{"compound": "AgAl3(101) surface", "space_group": "P4/nmm", "system": "t_film = 11.3 Å", "method": "LDA", "vacuum work function [eV]": 4.42}
{"compound": "Hf3Fe2Cu(110) surface", "space_group": "P4/mmm", "system": "t_film = 8.7 Å", "method": "HSE06", "vacuum work function [eV]": 4.17}
{"compound": "BaNiO2(100) surface", "space_group": "Cmcm", "system": "t_film = 8.4 Å", "method": "GAM", "vacuum work function [eV]": 3.36}
{"compound": "Sb4SeTe5", "space_group": "Imm2", "system": "(100) surface, 4.3 Å film", "method": "r²SCAN", "vacuum work function [eV]": 4.11}
{"compound": "ScNi2Cu4", "space_group": "I4/mmm", "system": "(101) surface, 11.2 Å film", "method": "HSE06", "vacuum work function [eV]": 4.50}
{"compound": "Sr2Pt2In(010) surface", "space_group": "C2/c", "system": "t_film = 5.9 Å", "method": "PBEsol", "vacuum work function [eV]": 2.97}
{"compound": "PtAg3(100) surface", "space_group": "I4/mmm", "system": "t_film = 6.1 Å", "method": "HSE12s+SOC", "vacuum work function [eV]": 4.44}
{"compound": "Ta8Zn", "system": "(110)-cut slab, thickness: approx. 14 Å", "method": "HSE06", "vacuum work function [eV]": 5.07}